Calculated properties

Task: estimate the HSE12 result for Pb<sub>3</sub>CdSSe<sub>3</sub> in Imm2 (+0.5% equibiaxial strain in (001)).
Answer: calculated smallest direct gap 1.761 eV